DFT results

the gas-phase reaction MnCl(CO)5 → MnCl(CO)4 + CO was studied in a collision-limit estimate on PBE0-D3(BJ) (remark: not checked against measurements), where its log10 of the upper limit to the high-pressure-limit rate constant (s⁻¹) at 200 °C equals 5.5, its log10 of the upper limit to the high-pressure-limit rate constant (s⁻¹) at 300 °C equals 7.7 and its log10 of the upper limit to the high-pressure-limit rate constant (s⁻¹) at 400 °C equals 9.3.
Within a collision-limit estimate on r2SCAN-D4//PBE0-D3(BJ), the gas-phase reaction TaF3Cl2 → TaF3Cl + Cl (remark: not checked against measurements) is found to have a log10 of the upper limit to the high-pressure-limit rate constant (s⁻¹) at 200 °C of -28.1, a log10 of the upper limit to the high-pressure-limit rate constant (s⁻¹) at 300 °C of -20.2 and a log10 of the upper limit to the high-pressure-limit rate constant (s⁻¹) at 400 °C of -14.5.
the gas-phase reaction AsMe2(NH2) → AsMe2 + NH2 was studied in a collision-limit estimate on CCSD(T)//PBE0-D3(BJ) (remark: not checked against measurements), where its log10 of the upper limit to the high-pressure-limit rate constant (s⁻¹) at 200 °C equals -13.4, its log10 of the upper limit to the high-pressure-limit rate constant (s⁻¹) at 300 °C equals -8.0 and its log10 of the upper limit to the high-pressure-limit rate constant (s⁻¹) at 400 °C equals -4.2.
Within a collision-limit estimate on CCSD(T)//PBE0-D3(BJ), the gas-phase reaction AlMeCl2(NCMe) → AlMeCl2 + MeCN (NCMe: acetonitrile) (remark: not checked against measurements) is found to have a log10 of the upper limit to the high-pressure-limit rate constant (s⁻¹) at 200 °C of 6.3, a log10 of the upper limit to the high-pressure-limit rate constant (s⁻¹) at 300 °C of 8.2 and a log10 of the upper limit to the high-pressure-limit rate constant (s⁻¹) at 400 °C of 9.5.
Within a collision-limit estimate on PBE0-D3(BJ), the gas-phase reaction Hf(GeH3)(NMe2)3 → Hf(NMe2)3 + GeH3 (remark: not checked against measurements) is found to have a log10 of the upper limit to the high-pressure-limit rate constant (s⁻¹) at 200 °C of -14.0, a log10 of the upper limit to the high-pressure-limit rate constant (s⁻¹) at 300 °C of -8.4 and a log10 of the upper limit to the high-pressure-limit rate constant (s⁻¹) at 400 °C of -4.4.
the gas-phase reaction TaEt4 → TaEt3 + Et was studied in a collision-limit estimate on CCSD(T)//PBE0-D3(BJ) (remark: not checked against measurements; a ground state's spin is unsure), where its log10 of the upper limit to the high-pressure-limit rate constant (s⁻¹) at 200 °C equals -10.2, its log10 of the upper limit to the high-pressure-limit rate constant (s⁻¹) at 300 °C equals -5.0 and its log10 of the upper limit to the high-pressure-limit rate constant (s⁻¹) at 400 °C equals -1.4.
Within a collision-limit estimate on ωB97M(2)//PBE0-D3(BJ), the gas-phase reaction In(OH) → In + OH (remark: not checked against measurements; spin-orbit coupling is treated only roughly) is found to have a log10 of the upper limit to the high-pressure-limit rate constant (s⁻¹) at 200 °C of -28.4, a log10 of the upper limit to the high-pressure-limit rate constant (s⁻¹) at 300 °C of -20.8 and a log10 of the upper limit to the high-pressure-limit rate constant (s⁻¹) at 400 °C of -15.5.
the gas-phase reaction [Ge(NH2)2]2 → 2 Ge(NH2)2 was studied in a collision-limit estimate on ωB97M(2)//PBE0-D3(BJ) (remark: not checked against measurements), where its log10 of the upper limit to the high-pressure-limit rate constant (s⁻¹) at 200 °C equals 10.8 and its log10 of the upper limit to the high-pressure-limit rate constant (s⁻¹) at 300 °C equals 12.2.
the gas-phase reaction Ag(NH2) → Ag + NH2 was studied in a collision-limit estimate on CCSD(T)//PBE0-D3(BJ) (remark: not checked against measurements), where its log10 of the upper limit to the high-pressure-limit rate constant (s⁻¹) at 200 °C equals -4.6, its log10 of the upper limit to the high-pressure-limit rate constant (s⁻¹) at 300 °C equals -1.1 and its log10 of the upper limit to the high-pressure-limit rate constant (s⁻¹) at 400 °C equals 1.4.
the gas-phase reaction TaCl4(SH) → TaCl4 + SH was studied in a collision-limit estimate on ωB97M-V//PBE0-D3(BJ) (remark: not checked against measurements), where its log10 of the upper limit to the high-pressure-limit rate constant (s⁻¹) at 200 °C equals -11.2, its log10 of the upper limit to the high-pressure-limit rate constant (s⁻¹) at 300 °C equals -6.1 and its log10 of the upper limit to the high-pressure-limit rate constant (s⁻¹) at 400 °C equals -2.6.
the gas-phase reaction Ir(EtCp)(C2H4)2 → Ir(EtCp)(C2H4) + C2H4 was studied in a collision-limit estimate on PBE0-D3(BJ) (remark: not checked against measurements), where its log10 of the upper limit to the high-pressure-limit rate constant (s⁻¹) at 200 °C equals -4.0, its log10 of the upper limit to the high-pressure-limit rate constant (s⁻¹) at 300 °C equals 0.0 and its log10 of the upper limit to the high-pressure-limit rate constant (s⁻¹) at 400 °C equals 2.7.
the gas-phase reaction InCl2(OAc) → InCl2 + OAc was studied in a collision-limit estimate on ωB97M-V//PBE0-D3(BJ) (remark: not checked against measurements), where its log10 of the upper limit to the high-pressure-limit rate constant (s⁻¹) at 200 °C equals -24.7, its log10 of the upper limit to the high-pressure-limit rate constant (s⁻¹) at 300 °C equals -17.0 and its log10 of the upper limit to the high-pressure-limit rate constant (s⁻¹) at 400 °C equals -11.5.
the gas-phase reaction Ge(SiH3)Cl3 → Ge(SiH3)Cl2 + Cl was studied in a collision-limit estimate on r2SCAN-D4//PBE0-D3(BJ) (remark: not checked against measurements), where its log10 of the upper limit to the high-pressure-limit rate constant (s⁻¹) at 200 °C equals -23.1, its log10 of the upper limit to the high-pressure-limit rate constant (s⁻¹) at 300 °C equals -16.0 and its log10 of the upper limit to the high-pressure-limit rate constant (s⁻¹) at 400 °C equals -11.0.
Within a collision-limit estimate on CCSD(T)//PBE0-D3(BJ), the gas-phase reaction TiI2 → TiI + I (remark: not checked against measurements) is found to have a log10 of the upper limit to the high-pressure-limit rate constant (s⁻¹) at 200 °C of -23.8, a log10 of the upper limit to the high-pressure-limit rate constant (s⁻¹) at 300 °C of -16.8 and a log10 of the upper limit to the high-pressure-limit rate constant (s⁻¹) at 400 °C of -11.9.
Within a collision-limit estimate on PBE0-D3(BJ), the gas-phase reaction Co(dmamp)3 → Co(dmamp)2 + dmamp (dmamp: 1-dimethylamino-2-methyl-2-propoxo) (remark: not checked against measurements; a ground state's spin is unsure) is found to have a log10 of the upper limit to the high-pressure-limit rate constant (s⁻¹) at 200 °C of 3.0, a log10 of the upper limit to the high-pressure-limit rate constant (s⁻¹) at 300 °C of 6.0 and a log10 of the upper limit to the high-pressure-limit rate constant (s⁻¹) at 400 °C of 8.1.
Within a collision-limit estimate on r2SCAN-D4//PBE0-D3(BJ), the gas-phase reaction SbMe2(OH) → SbMe2 + OH (remark: not checked against measurements) is found to have a log10 of the upper limit to the high-pressure-limit rate constant (s⁻¹) at 200 °C of -19.7, a log10 of the upper limit to the high-pressure-limit rate constant (s⁻¹) at 300 °C of -13.2 and a log10 of the upper limit to the high-pressure-limit rate constant (s⁻¹) at 400 °C of -8.7.